hybrid DFT (HSE06) run on InGaZnO4 (P2/m), Si on Ga's site next to interstitial O, Ga and Zn ordered in rows, charge 0, spin 1/2, about C1 symmetry, nucleus: In with 6 O at 2.14 to 2.26 Å, 3.59 Å from the atom with the most spin (remark: this charge is never the stable one; the sign means little, as η is near 1) finished: ¹¹⁵In nuclear quadrupole coupling constant = -174 MHz, asymmetry parameter η = 0.93
hybrid DFT (HSE06) run on bixbyite In2O3 (Ia-3), Zn on In's site, charge 0, spin 1/2, on the In site with 6 O at a mean 2.19 Å, about C2 symmetry, nucleus: In with 6 O at 2.17 to 2.22 Å, 2.22 Å from the atom with the most spin, mean of 2 alike (remark: a lower, rearranged state exists) finished: ¹¹⁵In nuclear quadrupole coupling constant = 153 MHz, asymmetry parameter η = 0.29, net spin within the atom's Voronoi cell = -0.004 electrons, s-orbital spin population in the atom's PAW sphere = -0.003 electrons, spin-up minus spin-down p occupation in the atom's PAW sphere = -0.003 electrons